{"formula": "tetragonal Cd₃PbSe₄", "sg": "I4̄2m, tetragonal", "xc": "MACE-MPA-0 (machine-learned potential)", "bulk modulus B0 [GPa]": 34}
{"formula": "rhombohedral ClFr₂H", "sg": "R3̄m, rhombohedral", "xc": "r2SCAN", "average volume per atom [Å^3/atom]": 40.3}
{"formula": "orthorhombic PbPt₃SbZn", "sg": "Amm2, orthorhombic", "xc": "vdW-DF2", "heat of formation [eV atom⁻¹]": -0.35}
{"formula": "tetragonal CrTa₃W₄", "sg": "P4/mmm, tetragonal", "case": "substitutional vanadium on the W site (14-fold site), 1 out of 16", "xc": "HSE06", "D(E) averaged from about 0.4 eV below to about 0.4 eV above EF [states/eV per atom]": 0.527}
{"formula": "rhombohedral Al₆AuGe₄La₂", "sg": "R3̄m, rhombohedral", "xc": "PBEsol", "D(E) averaged from about 0.4 eV below to about 0.4 eV above EF [states/eV per atom]": 0.298, "polycrystalline shear modulus in the Voigt-Reuss-Hill approximation [GPa]": 44.88, "VRH-averaged elastic modulus E [GPa]": 114.0, "C11 [GPa]": 146.4, "C12 [GPa]": 46.02, "C13 [GPa]": 54.36}
{"formula": "Au4In2SnSb", "sg": "I4/mmm", "xc": "MACE-MPA-0 (machine-learned potential)", "lowest optical phonon frequency at Γ (imaginary shown as negative) [cm⁻¹]": 22.79}
{"formula": "Sb2Se2Te", "sg": "R3m", "case": "As substituting for Se (6-fold site), 1 in 14", "xc": "r2SCAN+D3(BJ)", "ΔE_sub [eV]": 1.09}
{"formula": "C15 Co₂Ti", "sg": "Fd3̄m, cubic", "case": "substitutional Al on the Co site (AlCo), 1 out of 16", "xc": "optB86b-vdW", "D(E) averaged from about 0.4 eV below to about 0.4 eV above EF [states/eV per atom]": 1.397}
{"formula": "MgMn2Cl6", "sg": "C2/m", "xc": "DD-r2SCANH", "remark": "not the ground state", "computed maximum bandgap in the neighbourhood of the Fermi energy [eV]": 6.635, "computed occupied-unoccupied gap [eV]": 6.635, "maximum spin magnetic moment on a single atom [Bohr magnetons]": 4.654}
{"formula": "(100)-oriented CrB-type ScSi surface", "case": "thickness t = 9.9 Å", "xc": "r2SCAN+D3(BJ)-ATM", "electron work function [eV]": 3.99}
{"formula": "(001)-oriented orthorhombic Al₂LuNi surface", "sg": "Cmcm, orthorhombic", "case": "thickness t = 13.5 Å", "xc": "r2SCAN", "electron work function [eV]": 4.05}
{"formula": "(101̄0)-oriented hexagonal LaRhSn surface", "sg": "P6̄2m, hexagonal", "case": "thickness t = 6.4 Å", "xc": "r2SCAN", "electron work function [eV]": 2.44}
{"formula": "(100)-oriented tetragonal AsTe₃Y₄ surface", "sg": "I4/mmm, tetragonal", "case": "thickness t = 6.0 Å", "xc": "r2SCAN+SOC", "remark": "doubtful: it includes the strain energy of another functional's geometry", "γ_surf [J/m2]": 0.41}
{"formula": "CsMo₂O₈V", "case": "(101̄0)-oriented slab, thickness of about 15 Å, with substitution of the outermost Mo by W", "xc": "HSE06", "net magnetic moment μ [μB/atom]": 0.17}
{"formula": "tetragonal ordered Rb₂.₅K₀.₅MoSe₄", "sg": "P4̄2m, tetragonal", "xc": "r2SCAN", "net magnetic moment μ [μB/atom]": 0.12}
{"formula": "Mg6MnGa2", "sg": "P-62m", "xc": "PBEsol", "remark": "not the ground state", "D(E) averaged from about 0.2 eV below to about 0.2 eV above EF [states/eV per atom]": 0.573, "spin polarization P close to the Fermi level [%]": -50.28, "polycrystalline shear modulus in the Voigt-Reuss-Hill approximation [GPa]": 29.63, "VRH-averaged elastic modulus E [GPa]": 73.28, "C11 [GPa]": 98.02, "C12 [GPa]": 25.99}
{"formula": "(001)-oriented α-CsO₄Re surface", "case": "thickness t = 7.3 Å", "xc": "HSE06@PBE", "ionisation energy [eV]": 8.42}
{"formula": "rhombohedral Cl₆MnSnTl₂", "sg": "R3̄, rhombohedral", "xc": "SevenNet-0 (machine-learned potential)", "remark": "not the ground state", "average volume per atom [Å^3/atom]": 29.3}
{"formula": "Na2HgBr4", "sg": "Cmmm", "case": "neutral Br vacancy (5-fold site), 28-atom cell, from the pure elements", "xc": "HSE06", "remark": "doubtful: it includes the strain energy of another functional's geometry", "ΔEf [eV]": 2.68}
{"formula": "(001)-oriented tetragonal ordered Ge₀.₂Si₀.₈ surface", "sg": "I4₁/amd, tetragonal", "case": "13.7 Å thick hydrogen-passivated film", "xc": "PBEsol", "excess energy per unit surface area vs. the bulk and free H₂ molecules [J/m2]": 0.459}
{"formula": "monoclinic Ag₂Cu₃In", "sg": "Cm, monoclinic", "xc": "PBEsol", "bulk modulus B0 [GPa]": 121}
{"formula": "NiSeS", "sg": "R-3m", "xc": "rVV10", "heat of formation [eV atom⁻¹]": -0.31}
{"formula": "rhombohedral C₂Ta₃", "sg": "R3̄m, rhombohedral", "xc": "r2SCAN", "D(E) averaged from about 0.2 eV below to about 0.2 eV above EF [states/eV per atom]": 0.268}
{"formula": "monoclinic Cu₆Ni₅Rh", "sg": "P2/m, monoclinic", "xc": "LDA", "D(E) averaged from about 0.4 eV below to about 0.4 eV above EF [states/eV per atom]": 1.548, "spin polarization P close to the Fermi level [%]": -2.88, "maximum spin magnetic moment on a single atom [Bohr magnetons]": 0.045}